When rutile TiO2 with 1 B for Ti and 1 interstitial H in 16 formula units (lowest arrangement found, stress-free, space group P1, the ideal rutile cell's axes a ≤ b) is calculated with PBEsol (remark: the same calculation in PBEsol on the r2SCAN+rVV10 structure missed its lab check; the rutile cell can't hold a distortion that may lower it), the optical permittivity along a is 6.74, the optical permittivity along b is 6.80 and the optical permittivity along c is 8.00.
We ran PBEsol on perovskite BaTiO$_3$ with 1 Mg_Ti and 1 W_Ti substitutions in 8 formula units (lowest arrangement found, stress-free, space group Cm, pseudocubic axes a ≤ b ≤ c) (remark: the same calculation in PBEsol on the r2SCAN+rVV10 structure missed its lab check) and found that its optical permittivity along a is 5.74, its optical permittivity along b is 5.74 and its optical permittivity along c is 5.64.
When perovskite SrHfO3 with 1 W for Hf and 1 Sr vacancy in 8 formula units (lowest arrangement found, stress-free, space group P1, pseudocubic axes a ≤ b ≤ c) is calculated with PBEsol (remark: the same calculation in PBEsol on the r2SCAN+rVV10 structure missed its lab check), the optical permittivity along a is 4.59, the optical permittivity along b is 4.58 and the optical permittivity along c is 4.64.
We ran LDA on rutile TiO$_2$ with 2 Ti replaced by In and 1 by W in a supercell of 16 formula units (lowest arrangement found, stress-free, space group P1, the ideal rutile cell's axes a ≤ b) (remark: the same calculation in PBEsol on the r2SCAN+rVV10 structure missed its lab check; the rutile cell can't hold a distortion that may lower it) and found that its optical permittivity along a is 6.79, its optical permittivity along b is 6.81 and its optical permittivity along c is 7.86.